Within PET-MAD-S 1.6 (machine-learned potential), P on the S site (site 1 of 5) in Nb₂W₂S₅Se₃ (P3m1) (1 out of 15) (remark: doubtful: it includes the strain energy of another functional's geometry) is found to have a substitution energy of 1.68 eV. Within PET-OMat-S (machine-learned potential), In on the Pd site in IrPdGe (P4/nmm) (1 out of 8) is found to have a substitution energy of -0.09 eV. Within PET-MAD-S 1.6+D3(BJ) (machine-learned potential), Au on the Zn site (site 3 of 3) in Mg₃Zn₃S₅Se (P3m1) (1 out of 9) is found to have a substitution energy of 2.84 eV. Within GGA-PBE, Cl on the O site in rutile titanium(IV) oxide (1 out of 16) (remark: doubtful: it includes the strain energy of another functional's geometry) is found to have a substitution energy of 2.98 eV. Within PET-MAD-S 1.6 (machine-learned potential), Ga on the Cd site (site 2 of 2) in Mg₂CdZnO₄ (Cm) (1 out of 4) is found to have a substitution energy of -0.92 eV. Ge on the Si site (next to 4 Al, 1 Si and 5 W) in W₂AlSi₃ (P4mm) (1 out of 12) was studied in optB88-vdW (remark: doubtful: it includes the strain energy of another functional's geometry), where its substitution energy equals 0.57 eV. Within GGA-PBEsol, Sn substituting for Ga in GaAl4N5 (R3m) (1 in 4) is found to have a substitution energy of 3.33 eV. Within r2SCAN meta-GGA, Zn on the Al site in Ti₂AlN MAX phase (1 out of 8) is found to have a substitution energy of 0.62 eV. Ga substituting for In in AlIn (R-3m) (1 in 16) was studied in GGA-PBE, where its substitution energy equals -0.22 eV. Mn substituting for Ni in L12 NiPt3 (Pm-3m) (1 in 8) was studied in SevenNet-0 (machine-learned potential), where its substitution energy equals -0.90 eV. As substituting for Se (site 2 of 5) in Zn6SSe5 (P1) (1 in 10) was studied in GGA-PBEsol, where its substitution energy equals 1.97 eV. Within r2SCAN meta-GGA, Ge on the Si site (next to 6 Co and 3 Pd) in CoPdSi (P-62m) (1 out of 9) (remark: doubtful: it includes the strain energy of another functional's geometry) is found to have a substitution energy of 0.99 eV. V substituting for Si (next to 3 N and 1 O) in BaSi6N8O (Cm) (1 in 12) was studied in GGA-PBEsol (remark: doubtful: it relaxed to a cell whose proportions differ from the given one's by over 8%), where its substitution energy equals 2.33 eV. Within GGA-PBEsol, Si substituting for Ga in alpha-Ga2O3 (R-3c) (1 in 16) is found to have a substitution energy of -0.26 eV. Pb on the In site in InGaS₂ (P6₃mc) (1 out of 8) was studied in DFT-LDA (remark: doubtful: it includes the strain energy of another functional's geometry), where its substitution energy equals 1.65 eV. Within PET-OMat-S+D3(BJ) (machine-learned potential), Ga on the Sn site in SnPtS₂Se₂ (P3m1) (1 out of 4) is found to have a substitution energy of 0.05 eV. Zr on the Ta site in AgTaS₃ (Cmcm) (1 out of 6) was studied in SevenNet-l3i5 (machine-learned potential), where its substitution energy equals -1.16 eV. Within GGA-PBE, In substituting for Al in Al2SbAs (P-4m2) (1 in 16) is found to have a substitution energy of 0.34 eV. S on the N site (site 4 of 6) in In₄GaAlN₆ (P3m1) (1 out of 18) was studied in r2SCAN meta-GGA (remark: doubtful: it includes the strain energy of another functional's geometry), where its substitution energy equals 0.78 eV. Bi on the Ge site (next to 4 Ge) in SnGe (P3m1) (1 out of 12) was studied in SevenNet-l3i5 (machine-learned potential), where its substitution energy equals 0.33 eV. Te on the As site (site 2 of 3) in Ga₄As₃Sb (R3m) (1 out of 12) was studied in GGA-PBEsol (remark: doubtful), where its substitution energy equals 0.50 eV. Within SevenNet-0 (machine-learned potential), In substituting for Sn in Y2Al3SnSi (Cm) (1 in 4) is found to have a substitution energy of 0.28 eV. Cl on the O site (6-fold site) in tetragonal potassium metaniobate (1 out of 24) was studied in SevenNet-0 (machine-learned potential), where its substitution energy equals 1.96 eV. Within GGA-PBE, Zn substituting for In in InBi (P4/nmm) (1 in 16) is found to have a substitution energy of 0.45 eV.